Calculated properties

Within DFT (r2SCAN), MgGaF3 (space group R3m) is found to have a magnetic moment per atom of 0.00 μB/atom.
Within DFT-PBE, NaGaSi₂ (space group I4̄2d, no. 122) is found to have a magnetic moment per atom of 0.00 μB/atom.
Within DFT (r2SCAN), Al₂TeO₆ (space group P4₂/mnm, no. 136) is found to have a magnetic moment per atom of 0.00 μB/atom.
PdAgH₂ (space group R3̄m, no. 166) was studied in DFT (r2SCAN), where its magnetic moment per atom equals 0.00 μB/atom.
Within hybrid DFT (HSE06), KYTe₂ (space group R3̄m, no. 166) is found to have a magnetic moment per atom of 0.00 μB/atom.
BiIrTe (space group Pca2₁, no. 29) was studied in rev-vdW-DF2, where its magnetic moment per atom equals 0.00 μB/atom.
Sr₂YH₇ (space group Immm, no. 71) was studied in rev-vdW-DF2, where its magnetic moment per atom equals 0.00 μB/atom.
Within rev-vdW-DF2, PbSnI4 (space group P21/m) is found to have a magnetic moment per atom of 0.00 μB/atom.
Within DFT (r2SCAN), ThPaPt2 (space group P21/c) (remark: the magnetic order is undecided) is found to have a magnetic moment per atom of 0.00 μB/atom.
ScAlMoO₆ (space group P321, no. 150) was studied in r²SCAN+U, where its magnetic moment per atom equals 0.00 μB/atom.
Within r²SCAN+rVV10, PbZrO3 (space group R3c) is found to have a magnetic moment per atom of 0.00 μB/atom.
tistarite (Ti₂O₃) was studied in DFT (r2SCAN), where its magnetic moment per atom equals 0.00 μB/atom.
Within DFT (r2SCAN), NaRh₂P₂ (space group I4/mmm, no. 139) is found to have a magnetic moment per atom of 0.00 μB/atom.
Ca₃N₂H₄ (space group R3̄m, no. 166) was studied in r²SCAN+rVV10, where its magnetic moment per atom equals 0.00 μB/atom.
Within r²SCAN+rVV10, cubic GaAs is found to have a magnetic moment per atom of 0.00 μB/atom.
Li₂ZnAl (space group Fm3̄m, no. 225) was studied in DFT (r2SCAN), where its magnetic moment per atom equals 0.00 μB/atom.
TmHg₂Zn (space group Fm3̄m, no. 225) was studied in DFT (r2SCAN) (remark: 4f moments left out), where its magnetic moment per atom equals 0.00 μB/atom.
Ti₃ZnC (space group Pm3̄m, no. 221) was studied in DFT-PBEsol, where its magnetic moment per atom equals 0.00 μB/atom.
Ca₈Si₁₉O₄₀F₁₂ (space group P2, no. 3) was studied in DFT (r2SCAN), where its magnetic moment per atom equals 0.00 μB/atom.
Within DFT (r2SCAN), MnThSe₃ (space group Cmcm, no. 63) is found to have a magnetic moment per atom of 0.00 μB/atom.
Within r²SCAN+rVV10, Li₄PdPt₃ (space group P6̄m2, no. 187) is found to have a magnetic moment per atom of 0.00 μB/atom.
Within DFT (r2SCAN), Ni2BeP2 (space group I4/mmm) is found to have a magnetic moment per atom of 0.00 μB/atom.
Within r²SCAN+rVV10, Gd2SnSe2I4 (space group P-3m1) is found to have a magnetic moment per atom of 0.00 μB/atom.
Within DFT (r2SCAN), Na3Ge3AsP2 (space group P3m1) is found to have a magnetic moment per atom of 0.00 μB/atom.
Within DFT-PBEsol, SrMg2Cd (space group Fm-3m) is found to have a magnetic moment per atom of 0.00 μB/atom.
NaAuSe (space group Cmcm, no. 63) was studied in r²SCAN+rVV10, where its magnetic moment per atom equals 0.00 μB/atom.
Rb2Cu2TiSe4 (space group P42/nnm) was studied in r²SCAN+rVV10, where its magnetic moment per atom equals 0.00 μB/atom.
Within DFT (r2SCAN), LiAlTi₂N₄ (space group P2/m, no. 10) is found to have a magnetic moment per atom of 0.00 μB/atom.
Within r²SCAN+rVV10, YAcBr₆ (space group P6̄, no. 174) is found to have a magnetic moment per atom of 0.00 μB/atom.
Cs2Pd3Bi3 (space group P-6m2) was studied in r²SCAN+rVV10, where its magnetic moment per atom equals 0.00 μB/atom.
Within DFT (r2SCAN), CsNbN₂ (space group Fd3̄m, no. 227) is found to have a magnetic moment per atom of 0.00 μB/atom.
Within r²SCAN+rVV10, MgSnP₂ (space group I4̄2d, no. 122) is found to have a magnetic moment per atom of 0.00 μB/atom.